Calculated properties

Crystal & Space group & Functional & Volume [Å³/atom] \\
\hline
Sr7Mn7O20 & P2/m & r2SCAN+U & 11.5 \\
Rb$_2$BaO$_2$ & P2$_1$/c & DFT (r2SCAN) & 25.9 \\